According to r2SCAN, Cd2SeTe in P-4m2 has a calculated bandgap energy of 0.97 eV.
According to PBE+D3(BJ), Rb6AuCuO2 in No. 187 (with the lattice vectors of Cs6AuCuO2) has a calculated bandgap energy of 1.05 eV.
According to PBEsol, Li2TaNbO6 in R3 (+0.75% shear strain between [11-20] and [0001]) has a calculated bandgap energy of 3.40 eV.
According to PBEsol, PdZnPb2O6 in R3 (on the lattice of CuZnPb2O6) has a calculated bandgap energy of 0.00 eV.
According to PBEsol, ordered LiBa0.5Sr0.5Br3 in No. 123 has a calculated bandgap energy of 3.17 eV.
At the HSE06@PBE level, a sheet of W2MoTe6 shows a calculated bandgap energy of 1.65 eV.
At the PBE level, sodium tetrachloroindate in No. 166 (under 4.5 GPa pressure) shows a calculated bandgap energy of 2.14 eV.
At the GFN1-xTB (tight binding) level, Si3C in No. 156 (under 6 GPa pressure) (remark: doubtful: it relaxed to a cell whose proportions differ from the given one's by over 8%) shows a calculated bandgap energy of 0.00 eV.
According to PBE, PbCaTi2O6 in No. 121 (with the lattice vectors of PbCaHf2O6) has a calculated bandgap energy of 1.79 eV.
At the PBE level, MoSi7C8 in No. 160 (under 4 GPa pressure) shows a calculated bandgap energy of 0.00 eV.
At the r2SCAN level, cubic barium titanate (-1% [111] uniaxial strain) shows a calculated bandgap energy of 2.06 eV. Measurements on unstrained BaTiO3 (Pm-3m) find a band gap of 3.41 eV (thermal gap from high-temperature equilibrium conductivity (above 600 C), conductivity minimum vs PO2).
According to HSEsol, CaAuAs in No. 194 has a calculated bandgap energy of 0.00 eV.
At the PBEsol level, zinc blende copper(I) bromide shows a calculated bandgap energy of 0.44 eV. Measurements on CuBr (F-43m) find a band gap of 3.08 eV (direct).
According to SCAN, HfSiC2 in No. 186 has a calculated bandgap energy of 1.38 eV.
At the PBE level, Zn2HfSnO6 in R3 shows a calculated bandgap energy of 2.75 eV.
At the PBEsol level, ordered Ta0.5Nb0.5Co2 in No. 166 (-2% [1-100] uniaxial strain) shows a calculated bandgap energy of 0.00 eV.